Calculated properties

compound, space group, case, functional, remark, result
"Si(100)-(2×1):H,NH2 (one of each per dimer, NH2 at the same end of every dimer in a row)", -, "band of the scissor of NH2 bonded to Si (4 modes per cell) at the reacting site before the step N-H* + HfCl4 → N-HfCl3* + HCl, 1.2 nm² surface cell", DFT (PBEsol), "not checked against measurements; rough, from few k-points", "infrared intensity (per cell, summed over both in-plane directions) 38 km/mol"
an isolated pair of neutral Ti and Br atoms, -, "lowest electronic state found, relative to the separate atoms", scalar-relativistic PBE0, not checked against measurements, interaction energy (2 Å apart) -2.592 eV; interaction energy (2.2 Å apart) -3.824 eV
wurtzite gallium nitride, P63mc, "Fe at an interstitial site, charge +2, spin 2, about Cs symmetry, nucleus: Fe with 3 N at 1.93 to 2.08 Å and 6 Ga at 2.31 to 2.60 Å, part of the defect and with the most spin", DD-PBE0 on HSE06 geometries, "transition-metal guests' couplings missed their lab check; the orbital term is left out, and may be large", isotropic ⁵⁷Fe hyperfine coupling a -14.7 MHz; axial ⁵⁷Fe hyperfine coupling b (A∥ = a + 2b) 5.02 MHz
ruthenium aluminide, Pm-3m, "Ru lattice sites left vacant at random, 6.1 defects per 100 lattice sites, i.e. 12% of the Ru sublattice", LDA on PBEsol geometries, -, density of states at the Fermi level 0.76 states/(eV atom)
pair of neutral Ne and Xe atoms in vacuum, -, "lowest-energy state found, with respect to the isolated atoms", scalar-relativistic r2SCAN, this method missed its lab check on noble gases' repulsion below 80 eV, interaction energy (3 Å apart) 0.072 eV; interaction energy (3.25 Å apart) 0.017 eV
low-density amorphous InGaZnO4 (4.75 g/cm³), -, "O atom (neighbours Ga at 1.81 Å (which has 3 O), Ga at 1.89 Å (4 O), In at 2.20 Å (5 O); 3.29 Å from the defect) at an O vacancy (charge +1; the missing O was bonded to 2 In and 1 Ga; nearest metals In at 1.8 Å, Ga at 2.0 Å, Zn at 3.0 Å, In at 3.1 Å and Ga at 3.4 Å)", HSE06 on r2SCAN geometries, not checked against measurements; a learned potential made the glass; this form is never the stable one in HSE06, isotropic ¹⁷O hyperfine coupling -24.2 MHz; principal ¹⁷O hyperfine value (smallest in size) -11.8 MHz; principal ¹⁷O hyperfine value (middle in size) -12.2 MHz; principal ¹⁷O hyperfine value (largest in size) -48.5 MHz
Ru(C6H6)(chd) adsorbed on Ru/Si-terminated CsCl-type RuSi(110), -, "chd: 1,3-cyclohexadiene", detailed balance with unit sticking on rev-vdW-DF2, this method missed its lab check on binding energies, log10 of the desorption rate constant in s⁻¹ (200 °C) 9.1; log10 of the desorption rate constant in s⁻¹ (300 °C) 10.6; log10 of the desorption rate constant in s⁻¹ (400 °C) 11.5
surface reaction Al(CH3)3(a) → Al(CH3)2(a) + CH3(a) on Al-terminated θ-CuAl2(001) with a pre-existing CH3 adlayer of density 4.1 nm⁻², -, supercell area of 1.46 nm², rev-vdW-DF2, this method missed its lab check on clean surfaces' barriers; the surface itself rearranges; the saddle has no imaginary mode on a rigid slab, activation barrier from the adsorbed reactant 0.32 eV
TiCpCl3 adsorbed on Al-terminated γ-TiAl(110), -, -, rev-vdW-DF2, this method missed its lab check, "adsorption energy (negative if bound) -0.93 eV; formation energy (against Ti(s), CH4(g), HCl(g) and H2(g)) 0.21 eV"
bimolecular gas-phase addition step SiH4 + WO2Cl2 → WO(SiH3)(OH)Cl2, -, -, transition-state theory with Eckart tunneling on r2SCAN-D4//ωB97X-D3(BJ), not checked against measurements; may be far slower at low pressure, "log10 of the rate constant in cm³ molecule⁻¹ s⁻¹ (100 °C, high-pressure limit) -34.2; log10 of the rate constant in cm³ molecule⁻¹ s⁻¹ (200 °C, high-pressure limit) -29.9; log10 of the rate constant in cm³ molecule⁻¹ s⁻¹ (300 °C, high-pressure limit) -26.9; log10 of the rate constant in cm³ molecule⁻¹ s⁻¹ (400 °C, high-pressure limit) -24.8"
single Ru adatom on a 2-ML pseudomorphic Ag film on Ru(0001), -, -, transition-state theory on r2SCAN+rVV10, "not checked against measurements; the adatom is metastable, as it's lower once it enters or rearranges the surface; the added element's arrangement is assumed; the prefactor is assumed, and may be tenfold off", rate per path of exchange with a surface atom (25 °C) 160 s⁻¹; rate per path of exchange with a surface atom (100 °C) 27000 s⁻¹; rate per path of exchange with a surface atom (250 °C) 1e+07 s⁻¹; rate per path of exchange with a surface atom (400 °C) 2.9e+08 s⁻¹
crystalline SiGe (F-43m) containing 6.25 B_Si impurities per hundred Si sites (1.5×10²¹ cm⁻³), -, "ordered alloy, periodic dopants in charge state q = 0, undoped lattice parameters from r2SCAN, w/o SOC", LAK on r2SCAN geometries, the same calculation in HSE06 missed its lab check, optical effective mass of the holes 0.365 m_e; unscreened plasma energy 2.35 eV